First-principles data

rev-vdW-DF2 run on Ir(cyclo[CCHCHCHCH])(cod) adsorbed on Ir(100), cod: 1,5-cyclooctadiene (remark: an adsorbate's ring lies on the surface, and has nearly left its metal) finished: q_ads (Bader) = 0.07 e, Δφ on adsorption at 1.86 nm² per adsorbate = -1.16 eV, highest adsorbate normal-mode frequency (harmonic approximation) = 3120 cm⁻¹